First-principles data

| Compound | System | Theory | Remark | Result |
|---|---|---|---|---|
| SiMe3(OH) adsorbed on bare Mo(110) | coverage 0.89 per nm², intact | rev-vdW-DF2 | the same calculation in r2SCAN+rVV10 missed its lab check | adsorption energy (negative if bound) -1.01 eV |
| InCl3 adsorbed on bare Ge(100), with buckled dimers (p(2×2)) | coverage 0.78 per nm², intact | rev-vdW-DF2//r²SCAN+rVV10 | the same calculation in r2SCAN+rVV10 missed its lab check; partly dissociated, with a bond stretched by over 18%; counts from the monomer, though the vapour can be largely dimers; at best metastable, as a reacted form is lower in r2SCAN+rVV10 | adsorption energy (negative if bound) -2.44 eV |
| SiH4 on α-cristobalite SiO2 (101) with 4.9 NH2 per square nanometre | molecular adsorbate, areal density 0.61 nm⁻² | CCSD(T)-corrected RPA+rSE//r²SCAN+rVV10 | not checked against measurements; the surface is metastable, as it has a lower form | adsorption energy (negative if bound) -0.20 eV |
| CH3NH2/TiSi(210) (Si termination, lattice parameters b < c < a) | - | RPBE//rev-vdW-DF2 | the same calculation in rev-vdW-DF2 missed its lab check | adsorption energy (negative if bound) -0.79 eV; formation energy (against CH4(g), NH3(g) and H2(g)) 0.37 eV |
| NH3 on β-Si3N4(0001) with surface coverages of 6.0 NH2/nm² and 6.0 NH/nm² | molecular adsorbate, areal density 0.67 nm⁻² | ωB97M-V//r²SCAN+rVV10 | not checked against measurements | adsorption energy (negative if bound) -0.27 eV |
| SiCl3N(C(CH3)(NCH3))(CH3) adsorbed on Si-terminated MnP-type RhSi(011) (axes b < a < c) | - | RPBE//rev-vdW-DF2 | the same calculation in rev-vdW-DF2 missed its lab check; a lower, chelated state may have been missed | adsorption energy (negative if bound) 0.26 eV; formation energy (against CH4(g), NH3(g), SiH4(g), HCl(g) and H2(g)) 3.20 eV |
| CO adsorbed on Al-terminated γ-TiAl(110) | - | rev-vdW-DF2 | this method missed its lab check | adsorption energy (negative if bound) -1.60 eV; formation energy (against CH4(g), H2O(g) and H2(g)) 1.15 eV |
| SiCl3I/IrSi(011), Si-terminated, axes b < a < c | - | RPBE//rev-vdW-DF2 | the same calculation in rev-vdW-DF2 missed its lab check | adsorption energy (negative if bound) 0.30 eV; formation energy (against HCl(g), SiH4(g), HI(g) and H2(g)) -2.31 eV |
| Si(100)-(2×1) with one OH and one H on each dimer (OH all on the same side of the row) and adsorbed PH3 | molecular adsorbate, areal density 0.85 nm⁻² | RPA+rSE@PBEsol//r²SCAN+rVV10 | not checked against measurements | adsorption energy (negative if bound) -0.34 eV |
| HfCl4 adsorbed on hydroxylated rutile SnO2(110), with 4.7 terminal OH and 4.7 bridging OH per nm² | molecular adsorbate, areal density 0.78 nm⁻² | r²SCAN+rVV10 | not checked against measurements; depends on the slab's thickness | adsorption energy (negative if bound) -1.91 eV |
| SiBr3I adsorbed on Si-terminated hexagonal MoSi2(10-11) | - | rev-vdW-DF2 | this method missed its lab check | adsorption energy (negative if bound) -0.61 eV; formation energy (against HBr(g), SiH4(g), HI(g) and H2(g)) -3.52 eV |
| H2–ScSi(010) adsorption system (scandium/silicon surface termination, Miller indices in the c < a < b setting) | - | rev-vdW-DF2 | this method missed its lab check | adsorption energy (negative if bound) -0.22 eV |
| Zr(NMe2)4 adsorbed on amorphous InGaZnO4 with 6.9 OH per nm² | molecular adsorbate, areal density 0.86 nm⁻² | r²SCAN+rVV10 | not checked against measurements; one small patch, and a learned potential made the glass; the surface is metastable, as it has a lower form; at best metastable, as a reacted form is lower in r2SCAN+rVV10 | adsorption energy (negative if bound) -2.77 eV |
| TiI4 on clean anatase TiO2(101) | molecular adsorbate, areal density 0.86 nm⁻² | ωB97M-V//r²SCAN+rVV10 | not checked against measurements | adsorption energy (negative if bound) -1.96 eV |
| SiBr4 adsorbate on TaSi2(10-12), Si-terminated | - | optB88-vdW//rev-vdW-DF2 | the same calculation in rev-vdW-DF2 missed its lab check | adsorption energy (negative if bound) -0.64 eV; formation energy (against HBr(g), SiH4(g) and H2(g)) -3.73 eV |
| WCl5 on bare alpha-Al2O3(0001) | molecular adsorbate, areal density 0.73 nm⁻² | r²SCAN+rVV10 | not checked against measurements; at best metastable, as a reacted form is lower in r2SCAN+rVV10; a bond of the surface opens | adsorption energy (negative if bound) -3.15 eV |
| O2(ads) on Ti5Si3(0001) with Si/Ti termination | - | rev-vdW-DF2 | this method missed its lab check; the program warned about an electronic state; some starts fell apart, so it may be short-lived | adsorption energy (negative if bound) -2.42 eV; formation energy (against H2O(g) and H2(g)) 2.43 eV |
| Co(acac)2 adsorbed on Si-terminated CoSi2(111) | acac: acetylacetonate | optB88-vdW//rev-vdW-DF2 | the same calculation in rev-vdW-DF2 missed its lab check | adsorption energy (negative if bound) -1.99 eV; formation energy (against Co(s), CH4(g), H2O(g) and H2(g)) 8.96 eV |
| CF4 adsorbed on fluorinated monoclinic HfO2(001), with 7.6 bridging F per nm² | coverage 0.95 per nm², intact | RPBE-D3//r²SCAN+rVV10 | not checked against measurements; one of several forms of this termination; the surface is metastable, as it has a lower form | adsorption energy (negative if bound) -0.09 eV |
| atomic F adsorbed on θ-TaN(0001), with a full layer of NH in the places of the next N | 1.12 adsorbates per nm² | r²SCAN+rVV10 | not checked against measurements; an idealized termination; at best metastable, as a reacted form is lower in r2SCAN+rVV10; a bond of the surface opens | adsorption energy (negative if bound) -3.50 eV; adsorption energy (against half a free F2 molecule) -2.64 eV |
| atomic F adsorbed on Si-terminated C54-TiSi2(111) precovered with 8.8 Si per nm² | 1.36 nm² cell | optB88-vdW//rev-vdW-DF2 | the same calculation in rev-vdW-DF2 missed its lab check on clean surfaces | adsorption energy (negative if bound) -5.01 eV; change in adsorption energy from the clean surface (positive if weaker) 0.00 eV |
| (3-aminopropyl)triethoxysilane adsorbed on Ru(0001), with a quarter layer of O in hcp hollows (2×2) | molecular adsorbate, areal density 0.57 nm⁻² | rev-vdW-DF2 | not checked against measurements | adsorption energy (negative if bound) -2.41 eV |
| O atom adsorbed on bare GaP(110) | 0.80 adsorbates per nm² | HSE06-D3//r²SCAN+rVV10 | the same calculation in r2SCAN+rVV10 missed its lab check; a bond of the surface opens | adsorption energy (negative if bound) -4.51 eV; adsorption energy (against half a free O2 molecule) -1.79 eV |
| SiBr3N(CH3)2 adsorbate on NbSi2(10-12), Si-terminated | - | optB88-vdW//rev-vdW-DF2 | the same calculation in rev-vdW-DF2 missed its lab check | adsorption energy (negative if bound) -0.86 eV; formation energy (against CH4(g), NH3(g), SiH4(g), HBr(g) and H2(g)) -1.93 eV |